DFT results

Compound & Space group & Method & Modulus of rigidity (G) [GPa] & Young's modulus of elasticity [GPa] & Poisson's ratio ν & Crystal density [g cm⁻³] & Bulk modulus B [GPa] & Elastic anisotropy index Aᵁ \\
\hline
CrVO4-type vanadium(III) phosphate & Cmcm, no. 63 & r²SCAN+U & 69.0 & 173 & 0.26 & 3.75 & 109 & 0.63 \\
MoNbS8Ta2 & Pmm2, no. 25 & r²SCAN+rVV10 & 31.1 & 78.4 & 0.26 & 5.77 & 40.1 & 8.0 \\
Ga2La8Rh & C2/m, no. 12 & r²SCAN & 11.9 & 32.2 & 0.35 & 6.77 & 33.4 & 2.5 \\
Pb4Th5 & P63/mcm, no. 193 & r²SCAN & 41.7 & 106 & 0.27 & 11.9 & 76.1 & 0.13 \\
Y8Pd2Au & C2/m & r²SCAN & 18.8 & 50.8 & 0.35 & 6.24 & 56.0 & 1.7 \\
CuNiPt4 & P4/mmm, no. 123 & r²SCAN & 87.9 & 235 & 0.34 & 17.9 & 240 & 0.48 \\
IrRh2Sc3 & P-3m1, no. 164 & r²SCAN & 66.4 & 175 & 0.32 & 8.91 & 160 & 0.00 \\
Ca3Sb4Sr2 & P21/c, no. 14 & r²SCAN+rVV10 & 24.1 & 60.4 & 0.25 & 4.54 & 40.0 & 0.18 \\